Computed values

Within r2SCAN+U, rhombohedral Ca4UO5 in #166 is found to have a density of 5.61 g/cm³, an energy above competing phases of 93 meV/atom and a states at Fermi level of 0.15 per eV per atom.
Within r2SCAN+rVV10, orthorhombic Dy2SeS2 in #71 is found to have a density of 5.73 g/cm³ and an energy above competing phases of 14 meV/atom.
Within r2SCAN+rVV10, monoclinic Cr(BF4)F in #5 is found to have a density of 3.27 g/cm³, an energy above competing phases of 26 meV/atom and a cohesive energy of 4.99 eV/atom.
RhO(OH) in Pmn21 was studied in r²SCAN, where its density equals 6.85 g/cm³ and its cohesive energy equals 4.38 eV/atom.